DFT results

Compound & Symmetry & Case & Theory & Remark & Result \\
\hline
SrRhZn & - & (100) film, about 9 Å thick (on the ordered crystal's own axes), with Cu for the outermost Rh & PBEsol & - & computed band gap 0.00 eV \\
CuRh$_{3}$ & P$\bar{6}$m2 & neutral antisite Rh on the Cu sublattice, 36-atom cell, Cu-rich & HSE06 & doubtful: it includes the strain energy of another functional's geometry & formation energy -0.06 eV \\
InLaOSe$_{2}$ & P4/nmm & (101) face, 7.8 Å film & PBEsol & - & ionization potential 4.15 eV \\
Zn$_{2}$PtY$_{3}$ & P$\bar{3}$m1 & - & PBEsol & - & elastic constant C33 144.1 GPa; elastic constant C44 35.12 GPa; Poisson's ratio (Hill average) 0.304; longitudinal speed of sound in a polycrystal 4.198 km/s; transverse speed of sound in a polycrystal 2.229 km/s; elastic Debye temperature 267.7 K \\
Mn$_{2}$NbHf & Fm$\bar{3}$m & (110) face, 6.5 Å film & HSE06 & doubtful & work function 4.32 eV \\
FeTa$_{2}$B$_{2}$ & P4/mbm & substitutional P on the B site, 1 in 12 & PBEsol+DMFT & - & largest lasting moment of a d shell in the paramagnet 1.625 μB; largest instantaneous moment of a d shell 2.167 μB \\
PdTiGe & P$\bar{6}$2m & - & HSE06 & - & density of states within about 0.4 eV of the Fermi level 0.345 states/eV per atom \\
Cu$_{2}$NiCo & P3m1 & (11$\bar{2}$0) face, 6.2 Å film & MACE-MPA-0 (machine-learned potential) & - & surface energy 1.99 J/m² \\
Ag$_{2}$Pd$_{5}$Te & I4mm & neutral Te vacancy, 32-atom cell, from the pure elements & BEEF-vdW & doubtful: it includes the strain energy of another functional's geometry & formation energy 1.88 eV \\
CoMnGe & P6$_{3}$/mmc & (11$\bar{2}$0) face, 4.0 Å film & PBEsol & doubtful & density of states within about 0.2 eV of the Fermi level 0.961 states/eV per atom; spin polarisation near the Fermi level 7.88 % \\
Pb$_{7}$MgS$_{8}$ & C2/m & - & HSE06 & - & computed band gap 1.17 eV \\
In$_{5}$PdZr & P4/mmm & neutral antisite Zr on the Pd sublattice, 28-atom cell & HSE06 & - & density of states within about 0.4 eV of the Fermi level 0.397 states/eV per atom \\
AlGa$_{2}$Sb$_{3}$ & P6$_{3}$mc & neutral Sb vacancy (next to 3 Al and 1 Ga), 36-atom cell & r2SCAN0 & - & computed widest gap near the Fermi level 0.639 eV; computed gap between filled and empty levels 0.639 eV; largest spin moment on one atom 0.232 μB \\
TiHfSb & P4/nmm & substitutional In on the Sb site, 1 in 8 & r2SCAN & - & substitution energy 1.14 eV \\
HgCdBeTe$_{3}$ & Cm & (010) face, 8.7 Å film & PET-MAD-S 1.6 (machine-learned potential) & - & surface energy 0.24 J/m² \\
Sn$_{2}$CdZnS$_{2}$Cl$_{4}$ & C2/m & - & MS-B86bl & doubtful: it includes the strain energy of another functional's geometry & energy of mixing from CdSnSCl2 and ZnSnSCl2 in the Cmcm structure -3.020 meV/atom \\
Ti3Mo & Fm-3m & - & r2SCAN & doubtful & computed band gap 0.00 eV \\
Al$_{4}$CO$_{4}$ (aluminum tetraoxycarbide) & Cmc2$_{1}$ & substitutional Ni on the Al site (site 2 of 3), 1 in 24 & MGGAC & - & computed gap between filled and empty levels 1.460 eV \\
In$_{3}$Y$_{9}$N$_{2}$ & P$\bar{3}$m1 & substitutional O on the N site, 1 in 4 & HSE06 & - & density of states within about 0.4 eV of the Fermi level 0.649 states/eV per atom \\
PdRuLaSi$_{2}$ & I$\bar{4}$m2 & - & HSE06 & doubtful: it includes the strain energy of another functional's geometry & formation energy -1.02 eV per atom \\
CdPb$_{5}$S$_{3}$Se$_{3}$ & Pmm2 & neutral Cd self-interstitial, 24-atom cell, from the pure elements & r2SCAN+rVV10 & doubtful: it includes the strain energy of another functional's geometry & formation energy 1.67 eV \\
Ir$_{2}$Mg$_{2}$Sr & I4/mmm & - & N12 & - & volume 20.7 Å³ per atom \\
Zn$_{3}$CdTe$_{4}$ & Cm & - & CHGNet 0.3.0+D3(BJ) (machine-learned potential) & - & volume 29.8 Å³ per atom \\
HfSe & I4$_{1}$md & substitutional Ti on the Hf site, 1 in 18 & r2SCAN & - & lattice constant a 3.544 Å; lattice constant c 12.26 Å; mean distance from the doped site to its 6 nearest neighbours 2.670 Å; change in volume per atom -0.542 % \\
SrHN & I4mm & (110) face, 15.9 Å film & HSE06 & - & computed band gap 1.90 eV \\
MnMg$_{2}$Cl$_{6}$ & - & neutral Cl vacancy (next to 1 Mg and 2 Mn) in a sheet, 27-atom cell & HSE06 & - & computed widest gap near the Fermi level 2.691 eV; computed gap between filled and empty levels 1.988 eV; net spin moment of the cell 14 μB; largest spin moment on one atom 4.624 μB \\
Al$_{2}$S$_{2}$Se & C2/m & two-dimensional crystal, 4 layers & HISS & - & electron affinity 3.41 eV \\
LiAuS2 & C2/m & (100) surface, 6.7 Å film & BLYP & doubtful: it includes the strain energy of another functional's geometry & surface energy 0.00 J/m² \\
LaRhNiSnAs & P4/nmm & - & HSEsol & - & density of states within about 0.2 eV of the Fermi level 0.415 states/eV per atom \\
Rh$_{2}$MgSi & P4/mmm & neutral Mg vacancy, 32-atom cell, from the pure elements & OFR2 & doubtful: it includes the strain energy of another functional's geometry & formation energy 1.98 eV \\
MgScPtAu & F-43m & (110) surface, 4.6 Å film & HSE06 & - & computed band gap 0.00 eV \\
Zn$_{5}$S$_{2}$SeTe$_{2}$ & R3m & - & PET-OMAD-S+D3(BJ) (machine-learned potential) & - & elastic constant C44 22.81 GPa; Poisson's ratio (Hill average) 0.319; longitudinal speed of sound in a polycrystal 4.314 km/s; transverse speed of sound in a polycrystal 2.226 km/s; elastic Debye temperature 262.9 K \\